vdW-DF-cx predicts that 2H-tungsten(IV) telluride (remark: without LO-TO splitting) has a highest zone-center phonon frequency of 248 cm⁻¹.
DD-RSH-CAM predicts that YLi<sub>2</sub>NaP<sub>2</sub> (P-3m1, #164) has a calculated band gap of 1.15 eV.